First-principles data

Crystal, Case, Method, Remark, Result
Ru(0001) with a quarter monolayer of atomic oxygen adsorbed at hcp hollows in a (2×2) arrangement, "Cl atom (bonded to Zr) of intact adsorbed ZrCl4, coverage = 0.99/nm2", PBEsol ΔSCF on r2SCAN+rVV10 geometries, not checked against measurements, "core-level Cl 2p3/2 binding-energy shift (relative to Cl bonded to Zr in gaseous ZrCl4, after adding the adsorbate-free surface's work function) -2.25 eV"
clean m-HfO₂(-111), "Cl atom (bonded to Zr, and to 2 Hf of the surface) of intact adsorbed ZrCl4, coverage = 0.76/nm2", PBEsol ΔSCF on r2SCAN+rVV10 geometries, "not checked against measurements; partly dissociated, with a bond stretched by over 18%", core-level Cl 2p3/2 binding-energy shift (relative to Cl bonded to Zr in gaseous ZrCl4) -2.23 eV
bare Mo(110) slab, "Cl atom (in BCl2; bonded to B, and to Mo of the surface) of the adsorbed product of the step BCl3 → BCl2* + Cl*, coverage = 0.89/nm2", PBEsol ΔSCF on r2SCAN+rVV10 geometries, not checked against measurements; the product may have lower forms, "core-level Cl 2p3/2 binding-energy shift (relative to Cl bonded to B in gaseous BCl3, after adding the adsorbate-free surface's work function) -2.84 eV"
"SiO₂(101) (α-cristobalite, single SiOH: 4.9 nm⁻²)", "Cl atom (in CH3Cl3Ta; bonded to Ta; accepting an H bond from O; one of 3 alike) of the adsorbed product of the step O-TaCl4* + AlMe3 → O-TaMeCl3* + AlMe2Cl (earlier: TaCl5 binds at O-H and loses Cl as HCl), coverage = 0.61/nm2", PBEsol ΔSCF on r2SCAN+rVV10 geometries, not checked against measurements; the product may have lower forms, "core-level Cl 2p3/2 binding-energy shift (relative to Cl bonded to Ta in gaseous TaCl5, the mean over its unlike such atoms) -0.99 eV"
bare Ir(111) slab, "Cl atom (in Cl2Si; bonded to Si) of reacted SiH2Cl2 (split into Cl2Si (on Ir) and 2 × H (on Ir)), coverage = 0.98/nm2", r2SCAN ΔSCF on r2SCAN+rVV10 geometries, not checked against measurements; other products may be lower, "core-level Cl 2p3/2 binding-energy shift (relative to Cl bonded to Si in gaseous SiH2Cl2, after adding the adsorbate-free surface's work function) -1.82 eV; initial-state part of the Cl 2p3/2 shift (relative to Cl bonded to Si in gaseous SiH2Cl2, after adding the adsorbate-free surface's work function) 0.60 eV; final-state (screening) part of the Cl 2p3/2 shift (relative to Cl bonded to Si in gaseous SiH2Cl2, after adding the adsorbate-free surface's work function) -2.42 eV"